First-principles data

When BaO3 in No. 41 is calculated with r2SCAN (remark: signs depend on the cell's orientation), the e15 coefficient is 0.24 C m⁻², the e24 coefficient is 0.09 C m⁻², the e31 coefficient is -0.04 C m⁻², the e32 coefficient is 0.36 C m⁻² and the e33 coefficient is -0.60 C m⁻². We ran r2SCAN on Ru2As3P in Pm (remark: signs depend on the cell's orientation) and found that its e11 coefficient is -0.04 C m⁻², its e12 coefficient is -0.09 C m⁻², its e13 coefficient is -0.05 C m⁻², its e15 coefficient is 0.00 C m⁻², its e24 coefficient is -0.07 C m⁻² and its e26 coefficient is -0.11 C m⁻². When RbGeIO6 in P312 is calculated with r2SCAN (remark: signs depend on the cell's orientation), the e14 coefficient is -0.02 C m⁻² and the e22 coefficient is -0.01 C m⁻². When Na6MnO4 in P63mc is calculated with r2SCAN+U and HSE06 (remark: signs depend on the cell's orientation), the e15 coefficient is 0.15 C m⁻², the e31 coefficient is 0.14 C m⁻² and the e33 coefficient is -0.32 C m⁻². We ran r2SCAN on MgZn2O3 in Imm2 (remark: signs depend on the cell's orientation) and found that its e15 coefficient is 0.79 C m⁻², its e24 coefficient is -0.80 C m⁻², its e31 coefficient is 0.79 C m⁻², its e32 coefficient is -0.82 C m⁻² and its e33 coefficient is -0.02 C m⁻². When γ-calcium sulfate in No. 181 is calculated with r2SCAN (remark: signs depend on the cell's orientation), the e14 coefficient is 0.03 C m⁻². We ran r2SCAN on 27R-SiC in R3m (remark: signs depend on the cell's orientation) and found that its e15 coefficient is 0.02 C m⁻², its e22 coefficient is -0.01 C m⁻², its e31 coefficient is -0.03 C m⁻² and its e33 coefficient is 0.09 C m⁻². We ran r2SCAN+rVV10 and r2SCAN on ordered CdSe0.8S0.2 in No. 156 (remark: signs depend on the cell's orientation) and found that its e15 coefficient is 0.16 C m⁻², its e22 coefficient is -0.02 C m⁻², its e31 coefficient is 0.20 C m⁻² and its e33 coefficient is -0.37 C m⁻². When BaSr3Zr4O12 in Pm is calculated with r2SCAN (remark: signs depend on the cell's orientation), the e31 coefficient is -0.29 C m⁻², the e32 coefficient is -0.01 C m⁻², the e33 coefficient is 0.32 C m⁻² and the e35 coefficient is -0.04 C m⁻². When spinel AgIn5S8 is calculated with r2SCAN (remark: signs depend on the cell's orientation), the e14 coefficient is -0.14 C m⁻². When SSe2 in No. 5 is calculated with r2SCAN+rVV10 and r2SCAN (remark: signs depend on the cell's orientation), the e14 coefficient is 0.09 C m⁻², the e16 coefficient is 0.48 C m⁻², the e21 coefficient is 0.48 C m⁻², the e22 coefficient is -0.04 C m⁻², the e23 coefficient is 0.09 C m⁻² and the e25 coefficient is 0.02 C m⁻². We ran r2SCAN on GeN4SnZn2 in No. 31 (remark: signs depend on the cell's orientation) and found that its e15 coefficient is -0.35 C m⁻², its e24 coefficient is -0.35 C m⁻², its e31 coefficient is -0.49 C m⁻², its e32 coefficient is -0.49 C m⁻² and its e33 coefficient is 0.83 C m⁻².